DFT results

| crystal | system | theory | remark | result |
|---|---|---|---|---|
| breaking of the silicon-silicon bond in Si(OH)3-SiF3 (a molecular model of silicon) by the OH⁻ ion in water | with 3 extra explicit water molecules and 1 M etchant, via an associative route | LC-ωPBE-D3(BJ)/SMD//B3LYP-D4 | this method missed its lab check; in ωB97M-V/SMD it lies below a neighboring minimum, so is no barrier from that side | TS3 Gibbs energy vs. free reactants (2 H transfers, 25 °C) 5.1 kJ/mol |
| cleavage of the In–P bond by HBr in water for the In(OH)2(H2O)-PH2 cluster model of InP | pathway with the new ligand coordinating to the metal first, 3 additional explicit waters, preformed etchant complex at 1 mol/L | r2SCAN-D4/SMD//B3LYP-D4 | this method missed its lab check; in ωB97M-V/SMD it lies below a neighboring minimum, so is no barrier from that side; includes the metal's uptake of water; the metal may hold too few waters | relative Gibbs energy of TS3 (In-P scission, 25 °C, separated reactants = 0) -33.1 kJ/mol |